Crystal, Space group, Case, Theory, Remark, Density of states N(E) averaged over approximately EF ± 0.4 eV [states/eV per atom]
CuAu-I-type PtMn, -, -, PBEsol, "doubtful: the run may have ended in a false, metastable or unconverged electronic or spin state", 0.654
Y2Ir3PtSi4, C222, "Sn substituting for Si (site 3 of 3), 1 in 12", r2SCAN+SOC, -, 0.421
Sc₄CSe₃, "Cmmm, No. 65", -, r2SCAN, -, 0.350
Ca₂Au₄AgAl₃, "C222, No. 21", -, OFR2, -, 0.411